Simulation summary

formula & space group & theory & calculated band-gap energy [eV] \\
\hline
CuZn$_2$InS$_4$ & Pmn2$_1$, orthorhombic & HSE06 & 2.06 \\